Calculated properties

Q: What does r2SCAN+SOC give for the (101) surface of Mg3PtAu2 (P4/mmm) (12.1 Å film)?
A: The work function Φ is 3.81 eV.

Task: estimate the HISS result for a (10-10) film of TaCrAlC (thickness: approx. 8 Å, indexing: ordered cell) (remark: doubtful).
Answer: work function Φ 4.32 eV